Computed values

r2SCAN predicts that Gd6BiO12 (R-3, No. 148) has a one-dimensional r.m.s. amplitude of vibration of gadolinium atoms at 298 K of 0.067 Å, a one-dimensional r.m.s. amplitude of vibration of bismuth atoms at 298 K of 0.056 Å and a one-dimensional r.m.s. amplitude of vibration of oxygen atoms at 298 K of 0.082 Å.
r2SCAN predicts that wurtzite-derived Zn2PN3 has an ω_max of 1095 cm-1, a highest LO phonon frequency at Γ of 1095 cm-1, a mean phonon frequency of 467 cm-1, a Debye temperature ΘD based on the mean phonon frequency ⟨ω⟩ of 896 K, a width of the largest phonon bandgap of 101 cm-1 and a zero-point energy of 86.9 meV/atom.